DFT results

| compound | space group | case | functional | remark | result |
|---|---|---|---|---|---|
| polar Pca2₁ Hf0.5Zr0.5O2 containing Zn on 3.12% of cation sites together with compensating O-site vacancies on 1.56% of O sites | - | stress-free, one quasi-random Zr16Hf15ZnO63 cell, lowest unconstrained path found for polarization reversal in 32 formula units | LDA | not checked against measurements | ferroelectric switching energy barrier 33.0 meV per formula unit |
| monoclinic (P21/c) Hf0.5Zr0.5O2 with La on 6.25% of the cation sites and compensating vacancies on 1.56% of the O sites | - | clamped to the polar phase's (001) plane at -1% biaxial strain, in its own lowest orientation, one quasi-random Hf15Zr15La2O63 cell | HSE06 on r2SCAN+rVV10 geometries | not checked against measurements | film energy relative to the polar orthorhombic phase (Pca2_1) film -24.0 meV per formula unit |
| aqueous cleavage of the Zn-O bond of Zn(OH)(H2O)2-OZn(OH)(H2O)2 (a cluster model of an oxide of In, Ga, Zn or Sn, such as IGZO or ITO) by NH2OH (by its O) | - | 3 further explicit waters, etchant at 1 mol/L, a path on which the metal first binds the new group | ωB97M-V/SMD//B3LYP-D4 | this method missed its lab check; the metal has fewer neighbors than in many solids, so may react far more easily than its film; the metal may hold too few waters; ωB97M-V's barriers on metals are below measured ones; forms with a further bridge, which can be much lower, were left out | gas-phase electronic term ΔE‡_gas of the Gibbs energy of activation at 25 °C 32.4 kJ mol⁻¹; implicit solvation contribution to the free energy barrier at 25 °C 11.6 kJ mol⁻¹; zero-point energy contribution to the Gibbs free energy of activation at 25 °C -3.8 kJ mol⁻¹; thermal correction to ΔH‡ at 25 °C (ZPE not included) -1.4 kJ mol⁻¹; entropic component of the activation free energy (−TΔS, 25 °C) 2.8 kJ mol⁻¹ |
| cleavage of the Si–O bond by HF in water for the Si(OH)3-OSiH3 cluster model of SiO2 | - | 2 further explicit waters, etchant at 1 mol/L, associative path | r2SCAN-D4/SMD//B3LYP-D4 | this method missed its lab check | maximum Gibbs energy rise from the reactants or any minimum to a later transition state at 25 °C 52.0 kJ mol⁻¹; log10 of the Eyring rate constant per bond (s⁻¹) at 25 °C and 1 M etchant 3.7 |
| intermediate species in the vapor-phase oxidative addition Ni(PF3)3 + H2 → NiH2(PF3)3 | - | singlet, with both the old and the new bonds | r2SCAN-D4//ωB97X-D3(BJ) | not checked against measurements | enthalpy relative to the separated reactants at 298 K -64.7 kJ mol⁻¹ |
| zinc blende aluminum arsenide | - | interstitial silicon atom (Si(i)), charge +2 | HSE06 | - | onsite force constant Φ_ii of the silicon atom along any direction 4.7 eV/Å² |
| a-InGaZnO4 model prepared by cooling at 3 K/ps | - | Zn atom (neighbours O at 1.85, 1.90 and 2.02 Å; H at 1.66 Å; nearest metal Zn at 2.81 Å; 1.62 Å from the defect) at an O vacancy holding one H (charge -1; as H on metal; the missing O was bonded to 1 In, 1 Ga and 2 Zn; nearest metals Zn at 1.6 Å, Zn at 1.9 Å, Ga at 2.2 Å, In at 2.6 Å and Ga at 3.0 Å) | HSE06 on r2SCAN geometries | such values missed their lab check; a learned potential made the glass; metals trap two of the electrons, and in HSE06 such forms are almost never as stable as charge +1 | ⁶⁷Zn quadrupole coupling C_Q (eQV_zz/h) -28.4 MHz; quadrupolar asymmetry 0.29 |
| pre-reaction complex of the gas-phase reaction MoOCl4 + SiH3OH → MoO(OSiH3)Cl3 + HCl | - | singlet; second reactant: a molecular model of a lone silanol, in its smallest model; surface modeled: silica | r2SCAN-D4//ωB97X-D3(BJ) | not checked against measurements | enthalpy relative to the separated reactants at 298 K -51.3 kJ mol⁻¹ |
| a-InGaZnO (In:Ga:Zn = 2:1:2) | - | Ga atom (bonded to 4 O; to 5 O without the defect; 2.97 Å from the defect) at interstitial H (charge -1; as H on metal; nearest metals Zn at 1.8 Å, In at 1.8 Å, Zn at 3.0 Å, Ga at 3.0 Å and In at 3.0 Å) | r2SCAN | such values missed their lab check; a learned potential made the glass; usually not the lowest form at this charge; includes a lasting rearrangement of the glass | ⁷¹Ga quadrupolar coupling constant C_Q -15.3 MHz; quadrupolar asymmetry 0.74 |
| GaCl3 on the Si(100)-(2×1):H surface, one H on every dimer atom | - | coverage 0.85 per nm², intact | r2SCAN+rVV10 | at best metastable, as a reacted form is lower in r2SCAN+rVV10 | shortest interfacial Ga-H bond, adsorbate Ga to substrate H 1.81 Å; largest change in Ga-Cl bond length on adsorption 0.040 Å |
| bare Ru(0001) | - | hexamethyldisilazane adsorbed, 1.01 nm² cell | transition-state theory on rev-vdW-DF2//r2SCAN+rVV10 | this method missed its lab check on desorption | Arrhenius parameter E_a of molecular desorption at 250 °C 0.73 eV; decadic logarithm of the molecular desorption rate constant in s⁻¹ at 150 °C 8.8; decadic logarithm of the molecular desorption rate constant in s⁻¹ at 250 °C 10.5; decadic logarithm of the molecular desorption rate constant in s⁻¹ at 350 °C 11.6; decadic logarithm of the molecular desorption rate constant in s⁻¹ at 450 °C 12.4 |
| amorphous In-Ga-Zn oxide (In:Ga:Zn = 3:1:2) | - | In atom (neighbours O at 2.03, 2.05, 2.17, 2.19 and 2.43 Å; H at 2.31 Å; nearest metal Zn at 2.91 Å; 2.31 Å from the defect) at interstitial H (charge 0; as H on metal; nearest metals Zn at 1.8 Å, In at 2.3 Å, In at 2.8 Å, Zn at 3.0 Å and Ga at 3.1 Å) | LAK on r2SCAN geometries | a learned potential made the glass; the structure isn't a minimum in HSE06; the isotropic part lacks core polarization; this form is never the stable one in HSE06 | isotropic hyperfine constant A_iso of ¹¹⁵In -133 MHz; weakest principal hyperfine coupling to the indium-115 nucleus -123 MHz; principal ¹¹⁵In hyperfine coupling constant of intermediate magnitude -136 MHz; largest-magnitude eigenvalue of the In-115 hyperfine matrix -140 MHz |
| titanium disilicide | Fddd, orthorhombic | niobium-on-silicon substitution (Nb(Si)), with a the shortest axis and c the longest | LAK + defect scattering theory | not checked against measurements | Tr(Δρ_0)/(3c) (c → 0) 29.1 μΩ cm per at.% |
| a-Ta2O5 slab with 4.7 surface OH per nm² | - | reaction MoF6 → MoF5* + F* (with one of the surface's O pulled off it and onto the Mo in the product's settled form), 1.27 nm² cell, gas at 10 Pa | transition-state theory on r2SCAN+rVV10 | this method missed its lab check on sticking probabilities; includes a surface proton's move; one patch of a glass that a learned potential made; the product can fall back, so it assumes a further step that takes 1 s; the slab has a lower form; with estimated vibrations | common logarithm of the net per-site reaction rate in s⁻¹ at 150 °C, competition from other reactions ignored 1.9; common logarithm of the net per-site reaction rate in s⁻¹ at 250 °C, competition from other reactions ignored 1.5; common logarithm of the net per-site reaction rate in s⁻¹ at 350 °C, competition from other reactions ignored 0.0; common logarithm of the net per-site reaction rate in s⁻¹ at 450 °C, competition from other reactions ignored -1.9 |
| RuSi | Pm-3m | in tension along [110], other stresses relaxed | r2SCAN | - | frequency of the softest non-translational phonon mode in a small supercell under 5% tensile strain (negative values denote imaginary modes) 2.98 THz |
| gas-phase dissociative ionization e⁻ + Ti(NMe2)2 → Ti(NMe2)⁺ + NMe2 + 2 e⁻ | - | - | r2SCAN-D4//ωB97X-D3(BJ) | not checked against measurements | thermochemical threshold at 0 K 9.34 eV |
| free-standing (100) slab of antipolar orthorhombic (Pbca) HfO2 with 6 cation layers | - | indexed on a 10.0 × 5.2 × 5.0 Å cell, in-plane lattice relaxed, with areas as cut, bare | r2SCAN+rVV10 | not checked against measurements; the k-mesh can miss a band edge | ionisation energy I (mean of top and bottom faces) 7.49 eV; electron affinity referenced to the mean vacuum level of the two surfaces 3.20 eV; theoretical bandgap energy (counting any surface states) 4.29 eV |
| gaseous Fe(OH)2⁺ | - | sextet, cation of: dihydroxoiron | ωB97X-D3(BJ) | - | zero-point vibrational energy (ZPVE) 0.654 eV; lowest vibrational frequency in the harmonic approximation 108 cm-1; highest harmonic frequency 3895 cm-1 |
| a-InGaZnO (In:Ga:Zn = 1:3:2) | - | O atom (bonded to 2 Ga and 1 Zn; 3.06 Å from the defect) at interstitial H (charge +1; as a hydroxyl; nearest metals Ga at 2.3 Å, Zn at 2.4 Å, Ga at 3.3 Å, Zn at 3.3 Å and Zn at 3.4 Å) | HSE06 on r2SCAN geometries | such values missed their lab check; a learned potential made the glass | NQCC C_Q for ¹⁷O 6.05 MHz |
| Pd–Pt pair (neutral atoms, isolated) | - | lowest electronic state found, the interaction energy over the bare nuclei's repulsion | scalar-relativistic r2SCAN | not checked against measurements; lacks spin-orbit coupling, which matters here | φ(r = 1.8 Å) 0.000118; φ(r = 2 Å) -3.78e-05; φ(r = 2.2 Å) -0.000102 |
| vapor-phase elimination of atomic H from CF3CH2OH to give CF3CHOH | - | parent molecule: 2,2,2-trifluoroethanol | r2SCAN-D4//ωB97X-D3(BJ) | not checked against measurements | bond dissociation energy (BDE) at 0 K 3.83 eV |
| the reaction cyclo[C(CH)CCCHCH]* → CHCCHCHCC* on Si-terminated IrSi(011) (axes b < a < c) | - | - | r2SCAN+rVV10//rev-vdW-DF2 | not checked against measurements | ΔE_r (each adsorbed species calculated separately) 1.10 eV |
| a single Ir adatom on W(100) | - | - | transition-state theory on PBEsol with r2SCAN+rVV10's prefactor | the same calculation in r2SCAN+rVV10 missed its lab check on barriers; the prefactor is assumed, and may be tenfold off | atomic exchange rate per path, adatom with surface atom, at 25 °C 1.8e-13 s⁻¹; atomic exchange rate per path, adatom with surface atom, at 100 °C 1.9e-08 s⁻¹; atomic exchange rate per path, adatom with surface atom, at 250 °C 0.010 s⁻¹; atomic exchange rate per path, adatom with surface atom, at 400 °C 16 s⁻¹ |
| tetragonal (P4mm) BaTiO3(001) sandwiched between short-circuited Pt(001) electrodes | - | 16 cation planes thick, ending in TiO2 below and BaO above, fcc Pt strained to fit the film, abrupt single-domain model, polarized toward the top interface, planes counted from the interface that the polarization points away from | r2SCAN+rVV10 | not checked against measurements | out-of-plane polar offset Δz(cation–anion) at cation plane 1 0.07 Å; out-of-plane polar offset Δz(cation–anion) at cation plane 2 0.16 Å; out-of-plane polar offset Δz(cation–anion) at cation plane 3 0.16 Å; out-of-plane polar offset Δz(cation–anion) at cation plane 4 0.16 Å; out-of-plane polar offset Δz(cation–anion) at cation plane 5 0.16 Å; out-of-plane polar offset Δz(cation–anion) at cation plane 6 0.16 Å |